First-principles data

* MgHf2O5 (space group Cmcm), at 300 K: DFT-r2SCAN lattice thermal conductivity (a) 13 W/(m K), lattice thermal conductivity (b) 9.1 W/(m K), lattice thermal conductivity (c) 12 W/(m K)